Calculated properties

HfZrO4 (P-4m2) was studied in DFT-LDA, where its mean atomic volume equals 10.6 Å3/atom.
Within PBE+D3(BJ), InGa3Se3S (P3m1) (+2.4% biaxial strain in the (0001) plane) is found to have an a-axis length of 3.885 Å, a unit-cell edge length c of 15.82 Å, a ρ of 4.762 g/cm^3, a mean nearest-neighbor separation of 2.501 Å, a minimum first-shell distance around Ga of 2.450 Å and a distance from gallium to the furthest atom in its first coordination sphere of 2.629 Å.